First-principles data

Mn5Fe2Pd7 (P4/mmm) (on the lattice of Mn5Fe2Ni7) was studied in hybrid DFT (HSE06), where its calculated bandgap energy equals 0.0 eV.

Within rMS-RPBEl, SrPdS2O (Cmcm) (on the lattice of SrNiS2O) is found to have a calculated bandgap energy of 0.0 eV.

Within hybrid DFT (HSE06), D022 NbAl3 is found to have a calculated bandgap energy of 0.0 eV. Experimentally, NbAl3 (phase not stated) has a band gap of 0 eV (metallic, no gap).

Within PBEsol+DMFT, Sc3CoAg2 (P4/mmm) (+2.25% biaxial strain in the (001) plane, other dimensions held) is found to have a calculated bandgap energy of 0.0 eV.

Within hybrid DFT (HSE06), HfSiC2 (R3m) (+2.25% uniaxial strain along [0001], other dimensions held) is found to have a calculated bandgap energy of 1.3 eV.

CO2 (P42/mnm) (at 4 GPa) was studied in CAM-B3LYP, where its calculated bandgap energy equals 11.6 eV.

AgLiWO4 (C2) (C2 order) was studied in CAM-B3LYP (remark: doubtful), where its calculated bandgap energy equals 3.9 eV.

ordered GaSb0.5As0.5 (Imm2) was studied in MGGAC (remark: doubtful: a label or description may not fit the structure that was computed), where its calculated bandgap energy equals 0.5 eV. Experiment gives GaSb0.5As0.5 (alloy, F-43m) a band gap of 0.81 eV.